Simulation summary

Crystal, Space group, Case, Method, Remark, Result
"slab model of the monoclinic Hf0.5Zr0.5O2 (001) surface (P21/c, free-standing, 7 cation layers)", -, "Hf and Zr in alternate planes, bare", one-shot HSE06 on r²SCAN+rVV10 orbitals and geometries, this method missed its lab check; the k-mesh can miss a band edge, "ionisation energy (from the bulk band edge, face with the higher vacuum level) 8.47 eV; ionisation energy (from the bulk band edge, face with the lower vacuum level) 8.35 eV"
"In-Ga-Zn oxide (amorphous, 4:1:1 metal atomic ratio)", -, "O atom (bonded to 3 In; 3.74 Å from the defect) at interstitial H (charge -1; as a hydroxyl; nearest metals In at 2.3 Å, Zn at 2.4 Å, In at 2.5 Å, Zn at 2.5 Å and In at 2.7 Å)", r2SCAN, "such values missed their lab check; a learned potential made the glass; it may ionize in a larger cell; metals trap two of the electrons, and in HSE06 such forms are almost never as stable as charge +1", quadrupole coupling C_Q of ¹⁷O 2.77 MHz; field-gradient asymmetry η 0.35
the aqueous cleavage of the Si-O bond of Si(OH)3-OSi(OH)3 (a cluster model of SiO2) by H2SO4, -, "3 further explicit waters, etchant at 1 mol/L, its parts already together, associative path", LC-ωPBE-D3(BJ)/SMD//B3LYP-D4, "this method missed its lab check; in ωB97M-V/SMD it lies below a neighboring minimum, so is no barrier from that side", "Gibbs energy of the third transition state relative to the separated reactants (Si-O breaks, 25 °C) 59.1 kJ/mol"
monoclinic HfO2, P21/c, "Co on Hf's site, charge +2, spin 3/2, about C1 symmetry, nucleus: Hf with 7 O at 2.02 to 2.30 Å, 3.85 Å from the atom with the most spin", PBEsol on HSE06 geometries, "a lower, rearranged state exists; the ground state is unsure; another electronic state than HSE06's", net spin on the atom (in its Voronoi cell) -0.013 electrons
"cyclo[C(CH2CH3)CH2CH2CH2CH]/IrSi(011), Si-terminated (axes b < a < c)", -, -, detailed balance with unit sticking on optB88-vdW//rev-vdW-DF2, the same calculation in rev-vdW-DF2 missed its lab check on binding energies, log10 of the desorption rate constant in s⁻¹ (200 °C) 5.3; log10 of the desorption rate constant in s⁻¹ (300 °C) 7.6; log10 of the desorption rate constant in s⁻¹ (400 °C) 9.2
"In-Ga-Zn oxide (amorphous, 5:1:3 metal atomic ratio)", -, "O atom (bonded to 2 In and 1 Ga; 2.62 Å from the defect) at an O vacancy (charge +2; the missing O was bonded to 3 In and 1 Ga; nearest metals In at 2.3 Å, In at 2.3 Å, Ga at 2.5 Å, In at 2.6 Å and In at 3.4 Å)", HSE06 on r²SCAN geometries, "such values missed their lab check; a learned potential made the glass; the sign means little, as η is near 1", quadrupole coupling C_Q of ¹⁷O 4.67 MHz
HI adsorbed on Al-terminated γ-TiAl(110), -, -, rev-vdW-DF2, -, zero-point energy change on adsorption 0.02 eV; net Bader charge on the adsorbate -0.08 e; work function change on adsorption (one adsorbate per 1.37 nm²) -0.12 eV; highest harmonic wavenumber of the adsorbate 2034 cm-1
CH2NH2/Ru(10-11) adsorption system, -, -, RPBE//rev-vdW-DF2, the same calculation in rev-vdW-DF2 missed its lab check, "formation energy (against CH4(g), NH3(g) and H2(g)) 0.91 eV"